VP2 (space group P6/mmm, no. 191) was studied in PBEsol, where its V/N equals 13 Å³ per atom.